First-principles data

| Formula | System | Method | Remark | Result |
|---|---|---|---|---|
| Si(100)-(2×1), with one F on each dimer atom | one impact of a neutral 15 eV Ar atom, incident along the normal, on a line that passes 1.31 Å from Si 2.5 Å below the top and 0.63 Å from Si 3.9 Å below the top, slab at 0 K, depths below the host's highest atom, negative above it | r²SCAN molecular dynamics | one trajectory, not a mean | kinetic energy of the substrate at t = 1.3 fs 0.00 eV; kinetic energy of the substrate at t = 8.9 fs 0.00 eV; kinetic energy of the substrate at t = 16.6 fs 0.01 eV; kinetic energy of the substrate at t = 24.4 fs 0.14 eV; kinetic energy of the substrate at t = 32.5 fs 0.56 eV; kinetic energy of the substrate at t = 40.5 fs 0.87 eV |
| graphite(0001) surface | one impact of a neutral 5 eV Ar atom, incidence angle 60° from the surface normal, impact parameters 1.80 and 0.95 Å to two top-layer C atoms, slab at 0 K, depth measured from the topmost host atom, positive inward | r²SCAN molecular dynamics | the total energy wasn't well conserved; one trajectory, not a mean | kinetic energy of the substrate at t = 207.9 fs 0.90 eV |
| bare Pt(111) surface | one impact of a neutral 4 eV Xe atom, incidence angle 45° from the surface normal, impact parameters 1.37 and 0.74 Å to two top-layer Pt atoms, slab at 0 K, depth measured from the topmost host atom, positive inward | r²SCAN molecular dynamics | one trajectory, not a mean | kinetic energy of the substrate at t = 1.3 fs 0.00 eV; kinetic energy of the substrate at t = 27.2 fs 0.00 eV; kinetic energy of the substrate at t = 53.7 fs 0.00 eV; kinetic energy of the substrate at t = 80.2 fs 0.00 eV; kinetic energy of the substrate at t = 107.3 fs 0.01 eV; kinetic energy of the substrate at t = 136.3 fs 0.18 eV |
| bare W(110) surface | one impact of a neutral 50 eV Ar atom, normal impact on a slab at 0 K, aimed 0.1 Å away from the topmost W, with a top W atom 0.10 Å off the incident axis and another W, 2.1 Å deep, 1.48 Å off it, signed depth from the topmost host atom, negative outward | r²SCAN molecular dynamics | one trajectory, not a mean | kinetic energy of the substrate at t = 0.8 fs 0.00 eV; kinetic energy of the substrate at t = 5 fs 0.00 eV; kinetic energy of the substrate at t = 9.2 fs 0.00 eV; kinetic energy of the substrate at t = 13.4 fs 0.00 eV; kinetic energy of the substrate at t = 17.7 fs 0.10 eV; kinetic energy of the substrate at t = 21.8 fs 5.44 eV |